Calculated properties

Calculations on Hf3SSe4Te (P3m1) with optB88-vdW yield a theoretical energy gap of 0.00 eV.
Calculations on Zr3Nb3C4 (#156) with DFT (LDA) yield a density of states N(E) averaged over approximately EF ± 0.2 eV of 0.555 states/eV per atom.